clean copper (100) surface, ordered monolayer of the phosphonic acid C18H39O3P (R-PO(OH)2 → RPO3H* + ½ H2, R = octadecyl), areal density 3.94 nm⁻², 1-molecule supercell by optB88-vdW on rev-vdW-DF2 geometries (remark: not checked against measurements) → reaction energy per molecule (from the uncoated surface and the gas, negative if favourable) -3.83 eV